According to GFN1-xTB (tight binding), InGa4P2As3 [Imm2, No. 44] ((001) in-plane biaxial strain of -3%) has a strain energy per atom of 12.85 meV atom⁻¹ and an average in-plane stress (tensile positive) of -3.014 GPa. At the PET-OMAD-S (machine-learned potential) level, Ga2Al2B3As7 [R3m, No. 160] ((0001) in-plane biaxial strain of +1.5%) shows a strain energy per atom of 4.390 meV atom⁻¹ and an average in-plane stress (tensile positive) of 2.506 GPa. According to PET-OMat-S (machine-learned potential), InGeP [P3m1, No. 156] ((0001) in-plane biaxial strain of -0.75%) has a strain energy per atom of 1.174 meV atom⁻¹ and an average in-plane stress (tensile positive) of -0.985 GPa. At the MACE-MPA-0 (machine-learned potential) level, PtPd4Ag3Au [Imm2, No. 44] (sheared by +3.38% between the [001] and [100] axes) shows a strain energy per atom of 3.834 meV atom⁻¹ and a τ of 2.202 GPa. According to PBEsol, W4Ru2CoCu [Amm2] (+2% uniaxial strain along [001]) (remark: doubtful) has a strain energy per atom of 4.804 meV atom⁻¹. According to PBEsol, CuBiO2 [P21/m] (-2.25% biaxial strain in the (001) plane) has a strain energy per atom of 4.955 meV atom⁻¹ and an average in-plane stress (tensile positive) of -2.019 GPa. At the rev-vdW-DF2 level, ZrMo3S8 [Imm2] (+1% biaxial strain in the (010) plane) shows a strain energy per atom of 2.549 meV atom⁻¹ and an average in-plane stress (tensile positive) of 2.280 GPa. According to MEAM (force field), w-aluminium nitride (sheared by +2.25% between the [11-20] and [1-100] axes) has a strain energy per atom of 1.004 meV atom⁻¹ and a τ of 1.272 GPa. At the LDA level, Cu2GaAlO4 [P-3m1, No. 164] ((0001) in-plane biaxial strain of -0.8%) shows a strain energy per atom of 1.376 meV atom⁻¹ and an average in-plane stress (tensile positive) of -2.750 GPa. According to MACE-MPA-0 (machine-learned potential), Co5CuTi6 [Cmmm] (-2% biaxial strain in the (100) plane) has a strain energy per atom of 7.084 meV atom⁻¹ and an average in-plane stress (tensile positive) of -4.404 GPa. According to PET-OMat-S (machine-learned potential), InGe2Te3 [Immm, No. 71] ((001) in-plane biaxial strain of +3%) has a strain energy per atom of 13.19 meV atom⁻¹ and an average in-plane stress (tensile positive) of 2.306 GPa. At the PBEsol level, Cs2Hg2Te3 [C2/m, No. 12] (sheared by +1.5% between the [100] and [010] axes) shows a strain energy per atom of 0.292 meV atom⁻¹ and a τ of 0.151 GPa. According to r2SCAN+D3(BJ), SnPt2S2Se4 [P3m1] (+0.75% uniaxial strain along [0001]) has a strain energy per atom of 0.028 meV atom⁻¹, an applied uniaxial stress (σ > 0 for tension) of 0.180 GPa and a DOS near EF (about ±0.2 eV) of 0.092 states/eV per atom. At the r²SCAN level, Ag2GeSSe2 [Cmc21, No. 36] (+2.4% biaxial strain in (001), no Poisson relaxation) shows a strain energy per atom of 8.888 meV atom⁻¹ and an average in-plane stress (tensile positive) of 2.394 GPa. According to PET-OMat-S (machine-learned potential), Ni2AgS4 [P2/m] (-2.4% biaxial strain in the (001) plane, other dimensions held) has a strain energy per atom of 11.82 meV atom⁻¹ and an average in-plane stress (tensile positive) of -4.759 GPa. According to PET-OMat-S (machine-learned potential), ZnBi2 [P-3m1] (+3.6% shear strain between [1-100] and [0001]) (remark: doubtful: it relaxed to a cell whose proportions differ from the given one's by over 8%) has a strain energy per atom of -0.211 meV atom⁻¹ and a τ of 0.221 GPa.